Computed values

Q: What does DFT (r2SCAN) give for HgLuKF<sub>6</sub> (space group P-6)?
A: The mass density is 7.51 g/cm3.

Task: estimate the r2SCAN+rVV10 result for Ba2PtI2 (space group Pnma).
Answer: mass density 6.34 g/cm3, energy above the lowest-energy combination of other phases 71 meV per atom and cohesive energy 4.23 eV per atom

Task: estimate the DFT (r2SCAN) result for IrAcS (space group P2<sub>1</sub>3).
Answer: mass density 11.34 g/cm3 and cohesive energy 5.65 eV per atom

Task: estimate the r2SCAN+U result for Ni<sub>4</sub>Li<sub>3</sub>O<sub>8</sub> (space group C2/m).
Answer: mass density 4.80 g/cm3 and energy above the lowest-energy combination of other phases 16 meV per atom

Task: estimate the DFT (r2SCAN) result for LaSbTe (space group Pnma).
Answer: mass density 6.73 g/cm3, energy above the lowest-energy combination of other phases -93 meV per atom, cohesive energy 4.39 eV per atom and density of states at the Fermi level 0.02 per eV per atom

Task: estimate the DFT-PBE result for bismuth tellurobromide (space group P3m1).
Answer: mass density 5.85 g/cm3, energy above the lowest-energy combination of other phases -32 meV per atom and cohesive energy 2.62 eV per atom
In the lab, it shows a density of 6.65 g/cm³.

Task: estimate the DFT-PBE result for Pt<sub>3</sub>Ir<sub>4</sub>Os<sub>4</sub>Ta<sub>5</sub> (space group P-42m).
Answer: mass density 20.21 g/cm3, energy above the lowest-energy combination of other phases 53 meV per atom, cohesive energy 7.98 eV per atom and density of states at the Fermi level 0.62 per eV per atom

Task: estimate the DFT-PBE result for PtAs2 (space group Pa-3).
Answer: mass density 10.31 g/cm3, energy above the lowest-energy combination of other phases -351 meV per atom and cohesive energy 4.34 eV per atom
When PtAs2 (Pa-3) is measured, the density is 10.58 g/cm³ (sperrylite, 298 K).

Q: What does r2SCAN+rVV10 give for Ca(HSO<sub>4</sub>)<sub>2</sub>·H<sub>2</sub>O (space group P2/c)?
A: The mass density is 2.34 g/cm3 and the cohesive energy is 4.36 eV per atom.

Q: What does r2SCAN+rVV10 give for RuCa<sub>2</sub>O<sub>3</sub>Cl (space group Cmcm)?
A: The mass density is 4.19 g/cm3, the energy above the lowest-energy combination of other phases is 144 meV per atom and the cohesive energy is 5.31 eV per atom.

Task: estimate the DFT (r2SCAN) result for Au<sub>3</sub>Mn<sub>6</sub>Y (space group P4/mmm).
Answer: mass density 9.82 g/cm3, energy above the lowest-energy combination of other phases 54 meV per atom, cohesive energy 3.72 eV per atom and density of states at the Fermi level 0.40 per eV per atom

Q: What does DFT (r2SCAN) give for Ra2CdH6 (space group Fm-3m)?
A: The mass density is 6.39 g/cm3, the energy above the lowest-energy combination of other phases is 32 meV per atom and the cohesive energy is 2.33 eV per atom.

Q: What does r2SCAN+rVV10 give for HgAgTlTe<sub>2</sub> (space group Cmc2<sub>1</sub>)?
A: The mass density is 8.13 g/cm3, the energy above the lowest-energy combination of other phases is 28 meV per atom and the cohesive energy is 2.44 eV per atom.

Task: estimate the DFT (r2SCAN) result for Cr<sub>2</sub>WSi<sub>6</sub> (space group Fmmm).
Answer: mass density 6.84 g/cm3, energy above the lowest-energy combination of other phases 32 meV per atom, cohesive energy 5.02 eV per atom and density of states at the Fermi level 0.07 per eV per atom

Task: estimate the DFT-PBE result for Mn<sub>2</sub>OS (space group I-42d).
Answer: mass density 4.15 g/cm3, energy above the lowest-energy combination of other phases 11 meV per atom and cohesive energy 4.50 eV per atom

Task: estimate the r2SCAN+rVV10 result for Mn2O(OH)Br2 (space group Pm).
Answer: mass density 4.40 g/cm3, energy above the lowest-energy combination of other phases 143 meV per atom and cohesive energy 3.94 eV per atom

Task: estimate the DFT (r2SCAN) result for CaCd2 (space group P6/mmm).
Answer: mass density 5.66 g/cm3, cohesive energy 1.77 eV per atom and density of states at the Fermi level 0.56 per eV per atom

Q: What does DFT (r2SCAN) give for SnInAu (space group F-43m)?
A: The mass density is 9.77 g/cm3, the energy above the lowest-energy combination of other phases is 10 meV per atom, the cohesive energy is 3.22 eV per atom and the density of states at the Fermi level is 0.31 per eV per atom.

Q: What does DFT (r2SCAN) give for triiron tetraselenide (space group Pmm2)?
A: The mass density is 4.75 g/cm3 and the cohesive energy is 3.78 eV per atom.
Experimentally, Fe3Se4 (monoclinic, pseudo NiAs type, C2/m) has a density of 6.52 g/cm³ (powder, 293 K, X-ray density from cell, neutron diffraction).

Q: What does DFT (r2SCAN) give for Mn<sub>4</sub>Cu<sub>5</sub>F<sub>18</sub> (space group C2)?
A: The mass density is 4.52 g/cm3 and the cohesive energy is 4.09 eV per atom.

Q: What does r2SCAN+rVV10 give for stannite copper cadmium tin selenide (space group I-42m)?
A: The mass density is 5.79 g/cm3, the energy above the lowest-energy combination of other phases is 9 meV per atom, the cohesive energy is 3.42 eV per atom and the density of states at the Fermi level is 0.00 per eV per atom.
In experiments on Cu2CdSnSe4 (I-42m), the density is 5.75 g/cm³ (tetragonal, experimental).

Task: estimate the DFT (r2SCAN) result for L12 Ag<sub>3</sub>Mg.
Answer: mass density 8.27 g/cm3, energy above the lowest-energy combination of other phases 5 meV per atom, cohesive energy 2.70 eV per atom and density of states at the Fermi level 0.28 per eV per atom

Q: What does DFT (r2SCAN) give for Zn<sub>7</sub>Ta<sub>6</sub> (space group R-3m)?
A: The mass density is 12.92 g/cm3, the energy above the lowest-energy combination of other phases is -11 meV per atom, the cohesive energy is 4.62 eV per atom and the density of states at the Fermi level is 0.33 per eV per atom.

Q: What does DFT (r2SCAN) give for FeMgK<sub>2</sub>H<sub>6</sub> (space group Fm-3m)?
A: The mass density is 2.53 g/cm3, the energy above the lowest-energy combination of other phases is 123 meV per atom and the cohesive energy is 2.36 eV per atom.